First-principles data

PET-OMAD-S (machine-learned potential) run on tetragonal In3As2Sb in I-4m2, tetragonal finished: formation energy = -0.1 eV per atom
PBEsol run on hexagonal SrInP in P-6m2, hexagonal (remark: doubtful: it includes the strain energy of another functional's geometry) finished: formation energy = -0.5 eV per atom
PET-OMat-S (machine-learned potential) run on tetragonal RuCuAl2 in P4/mmm, tetragonal finished: formation energy = -0.5 eV per atom
LDA run on hexagonal Cd3B2Ge3C2 in P-6m2, hexagonal (remark: doubtful: it includes the strain energy of another functional's geometry) finished: formation energy = 0.9 eV per atom
PBE run on orthorhombic ordered Zr0.5Ti0.5Si in Pmmn, orthorhombic finished: formation energy = -0.6 eV per atom
SevenNet-0+D3(BJ) (machine-learned potential) run on wurtzite CdS in P63mc, hexagonal finished: formation energy = -0.7 eV per atom; vs expt.: formation enthalpy = -161.9 kJ/mol, or -0.839 eV/atom (single crystal, 298 K)
r2SCAN+rVV10 run on trigonal HfPtSe4 in P-3m1, trigonal finished: formation energy = -1.0 eV per atom
LDA run on hexagonal Al2B2N3P in P-6m2, hexagonal finished: formation energy = -0.4 eV per atom
vdW-DF-cx run on rhombohedral SrTiNi2Sb2 in R3m, rhombohedral finished: formation energy = -0.6 eV per atom
PBE run on Co3Ni3Cd2C2 in P4mm finished: formation energy = 0.1 eV per atom
r²SCAN run on Pb2HfTiO6 in I4mm finished: formation energy = -2.7 eV per atom
PET-OMat-S (machine-learned potential) run on cubic Be4AgZn in F-43m, cubic finished: formation energy = 0.0 eV per atom
MACE-MPA-0 (machine-learned potential) run on trigonal BeZnTe2 in P3m1, trigonal finished: formation energy = -0.4 eV per atom
PBE run on beta1-NiZn finished: formation energy = -0.3 eV per atom
PBEsol run on hexagonal NbSiC2 in P63mc, hexagonal finished: formation energy = 0.1 eV per atom
MACE-MPA-0 (machine-learned potential) run on orthorhombic Pb2LaNbO6 in Pmm2, orthorhombic (remark: doubtful: it includes the strain energy of another functional's geometry) finished: formation energy = -2.3 eV per atom